When Ge2HfSi in P3m1, #156 is calculated with PET-OMat-S (machine-learned potential), the C11 is 72.75 GPa, the C12 is 34.41 GPa, the C13 is 47.15 GPa, the C33 is 144.6 GPa and the C44 is -62.04 GPa. We ran LDA on TiMoC2 in R-3m and found that its mean density of states in a window of roughly ±0.2 eV centred on EF is 0.340 states/eV per atom and its ⟨vF⟩ is 5.161 10⁵ m/s. We ran PBE on HfO2 in Pbca, #61 (+0.8% biaxial strain in the (001) plane) and found that its distance from hafnium to the furthest atom in its first coordination sphere is 2.240 angstrom and its strain component in the direction normal to (001) is -0.539 %. When chalcopyrite AgInSe2 is calculated with LDA (remark: doubtful: it includes the strain energy of another functional's geometry), the heat of formation is -0.35 eV/atom. As measured, it has a formation enthalpy of -241.8 kJ/mol. When GeO4Ti in P-421m, #113 is calculated with AM05, the heat of formation is -2.38 eV/atom. We ran LDA on RbC8 in P6/mmm (-1% uniaxial strain along [0001]) and found that its mean strain normal to the load axis is 0.021 %. When β-CsI3Pb (on the lattice of CsSnI3) is calculated with r2SCAN, the CBM effective mass is 0.19 mₑ. We ran LDA on GaInSeTe in R3m, #160 and found that its volume is 28.8 Å³/atom.